Calculated properties

When AuK3Cl2 (#139) is calculated with r2SCAN+rVV10, the total magnetic moment per atom is 0.00 μB/atom.

We ran GGA-PBE on TbBi2O4I (P4/mmm) (remark: 4f moments left out) and found that its total magnetic moment per atom is 0.00 μB/atom.

When Cd2GeS4 (#227) is calculated with r2SCAN+rVV10, the total magnetic moment per atom is 0.00 μB/atom.

We ran r²SCAN on BaRhPd4As3 (Cmcm) and found that its total magnetic moment per atom is 0.00 μB/atom.

When Bi2LiSbO6 (#146) is calculated with r2SCAN+rVV10, the total magnetic moment per atom is 0.00 μB/atom.

When Hf2ZrAlN (Cmcm) is calculated with r²SCAN, the total magnetic moment per atom is 0.00 μB/atom.

We ran r²SCAN on GaZnNi2 (#123) and found that its total magnetic moment per atom is 0.00 μB/atom.

When MnCl2 (#2) is calculated with r2SCAN+U+rVV10, the total magnetic moment per atom is 1.11 μB/atom.

When MgAgAs-type PdDySb is calculated with GGA-PBE (remark: 4f moments left out), the total magnetic moment per atom is 0.00 μB/atom.

When VCrLiF6 (#163) is calculated with HSE, the total magnetic moment per atom is 0.67 μB/atom.

When S8I (#2) is calculated with r2SCAN+D4, the total magnetic moment per atom is 0.00 μB/atom.

When Co4KO8 (#14) is calculated with r²SCAN (remark: the magnetic order is undecided), the total magnetic moment per atom is 0.23 μB/atom.

We ran r2SCAN+rVV10 on DyB2O4Cl (#2) (remark: 4f moments left out) and found that its total magnetic moment per atom is 0.00 μB/atom.

We ran HSE06+D3 on Ni(NH3)2I2 (Imm2) and found that its total magnetic moment per atom is 0.00 μB/atom.

We ran GGA-PBE on IrMn (#194) and found that its total magnetic moment per atom is 0.00 μB/atom.

We ran r²SCAN on K2BaW2O8 (R-3m) and found that its total magnetic moment per atom is 0.00 μB/atom.

When RbHoCl4 (P2/c) is calculated with r²SCAN (remark: 4f moments left out), the total magnetic moment per atom is 0.00 μB/atom.

When SrPd2GaAl (I4mm) is calculated with r²SCAN, the total magnetic moment per atom is 0.00 μB/atom.

When CrWO4 (Immm) is calculated with r²SCAN, the total magnetic moment per atom is 0.00 μB/atom.

We ran r²SCAN on NaV3B2O12C2 (#2) and found that its total magnetic moment per atom is 0.30 μB/atom.

We ran r²SCAN on CuTi3N (#63) and found that its total magnetic moment per atom is 0.00 μB/atom.

We ran r²SCAN on orthorhombic FeYO3 and found that its total magnetic moment per atom is 0.00 μB/atom.

When GaAgPd2 (#123) is calculated with r²SCAN, the total magnetic moment per atom is 0.00 μB/atom.

We ran r2SCAN+rVV10 on CeSrF6 (#38) and found that its total magnetic moment per atom is 0.00 μB/atom.

We ran r2SCAN+U+rVV10 on CrCo3I8 (#12) and found that its total magnetic moment per atom is 0.00 μB/atom.

We ran r²SCAN on CdCu2O2 (#92) and found that its total magnetic moment per atom is 0.00 μB/atom.

We ran GGA-PBE on Ru2YP2 (#139) and found that its total magnetic moment per atom is 0.00 μB/atom.

We ran r²SCAN on Sc2MoB6 (R-3m) and found that its total magnetic moment per atom is 0.00 μB/atom.

When GaInRb2H4 (#38) is calculated with r²SCAN, the total magnetic moment per atom is 0.00 μB/atom.

When SrB2O3F2 (P31m) is calculated with r²SCAN, the total magnetic moment per atom is 0.00 μB/atom.

When FeCuBr4 (#112) is calculated with r2SCAN+rVV10, the total magnetic moment per atom is 0.00 μB/atom.

When CuBe (Pm-3m) is calculated with r2SCAN+rVV10, the total magnetic moment per atom is 0.00 μB/atom.